DFT results

C54 TiSi2(001) homojunction with 11.9 F at./nm² at the interface, listed from the bottom up, close-packed rows parallel, with a the shortest axis and c the longest; r²SCAN (remark: an idealized interface; a lower structure may exist); mean Bader charge of the interlayer's F atoms -0.84 e; shortest F-Si distance 1.62 Å; shortest F-Ti distance 1.99 Å
the fcc Cu(111) / 3 F atoms per nm² / fcc Cu(111) junction, listed from the bottom up, close-packed rows parallel, the two leads aligned; r²SCAN (remark: an idealized interface); mean Bader charge of the interlayer's F atoms -0.74 e; shortest F-Cu distance 2.11 Å